Compound	Case	Functional	Remark	Result
hydroxylated monoclinic HfO2(-111), with 2.3 terminal OH and 2.3 bridging OH per nm²	reaction OH* + NH3 → NH2* + H2O (surface group's replacement), 1.31 nm² cell	r2SCAN+rVV10	-	zero-point correction to the adsorption energy before reaction 0.14 eV; zero-point correction to the reaction energy (from the separated reactants to the separated products) -0.05 eV
clean Pt(111)	etch step XeF2(g) → F (on 1 Pt) + XeF (on 1 Pt) (XeF2 breaking its Xe-F bond), 1.07 nm^2 surface supercell	r2SCAN+rVV10	its electronic state is in doubt	zero-point correction to the adsorption energy before reaction 0 eV; zero-point correction to the reaction energy (from the separated reactants to the product) 0.00 eV
α-cristobalite SiO2(101) with 4.9 single silanols per nm²	reaction O-WCl4* + H2S → O-WCl3(SH)* + HCl (co-reactant's ligand exchange; following O-H* + WCl5 → O-WCl4* + HCl; the grafted W is bonded to one O and one OH of the surface), 1.63 nm² cell	r2SCAN+rVV10	-	zero-point correction to the adsorption energy before reaction 0.08 eV; zero-point correction to the reaction energy (from the separated reactants to the separated products) -0.02 eV
hydroxylated anatase TiO2(001), with 4.7 terminal OH per nm²	etch step *Ti + *OH + HI(g) → *Ti-I + H2O(g) (HI turning OH into H2O), 1.28 nm² cell	r2SCAN+rVV10	-	zero-point correction to the adsorption energy before reaction 0.04 eV; zero-point correction to the reaction energy (from the separated reactants to the separated products) 0.07 eV
NiCl<sub>2</sub>(10-14)	ligand transfer Cl* + Ga(CH3)3 → CH3* + GaCl(CH3)2, which hands CH3 to a top Ni atom (originally bonded to 5 Cl), 1.44 nm^2 surface supercell	r2SCAN+rVV10	-	zero-point correction to the adsorption energy before reaction 0.01 eV